Compound, Space group, Functional, n(Zn 3d) per atom summed over filled states, Normalized first moment of the occupied Zn 3d projected density of states about the VBM [eV], n(Mn 3d) per atom summed over filled states, Normalized first moment of the occupied Mn 3d projected density of states about the VBM [eV], n(Ga 4s) per atom summed over filled states, Normalized first moment of the occupied Ga 4s projected density of states about the VBM [eV]
ZnMnGa4Se8, C2, r2SCAN+rVV10, 10, -6.46, 5.3, -2.52, 1.0, -7.15